B3LYP-D4/C-PCM with 12 explicit outer waters gives [B(C6H5O2)(OH)2] in water (trigonal planar, singlet, ligand bound by 1 phenolic O, protonated at phenolic O; ligand, in any protonation state: catecholate) a mean bond length from B to the ligand's phenolic O of 1.388 Å, a B–O(H) bond length (avg.) of 1.363 Å, a H-bond count with outer waters (solute as donor) of 3 and a number of H-bonds accepted from outer-shell waters of 3.